Calculated properties

Formula	Space group	Functional	Result
tetragonal Cu₄MnSe₄	I-42m	PET-OMat-S (machine-learned potential)	shear modulus (Hill average) 21.69 GPa; Young's modulus (Hill average) 58.23 GPa; elastic constant C11 81.25 GPa; elastic constant C12 48.56 GPa; elastic constant C13 52.29 GPa; elastic constant C33 87.68 GPa
trigonal ordered Hf₀.₅Ti₁.₅Si	P-3m1	GGA-PBEsol	shear modulus (Hill average) 81.58 GPa; Young's modulus (Hill average) 206.9 GPa; elastic constant C11 271.4 GPa; elastic constant C12 107.3 GPa; elastic constant C13 89.79 GPa; elastic constant C33 231.1 GPa
trigonal GaPSiTe	P3m1	rev-vdW-DF2	shear modulus (Hill average) 19.52 GPa; Young's modulus (Hill average) 48.25 GPa; elastic constant C11 106.2 GPa; elastic constant C12 26.56 GPa; elastic constant C13 16.51 GPa; elastic constant C33 22.18 GPa
monoclinic Li₃SbSe₃S	Cm	PET-OMat-S+D3(BJ) (machine-learned potential)	shear modulus (Hill average) 11.60 GPa; Young's modulus (Hill average) 30.93 GPa; highest zone-centre vibration of the computed cell 418.0 cm⁻¹; energy of mixing from Li3SbS4 and Li3SbSe4 in the I-42m structure -0.122 meV/atom; Poisson's ratio (Hill average) 0.333; longitudinal speed of sound in a polycrystal 3.546 km/s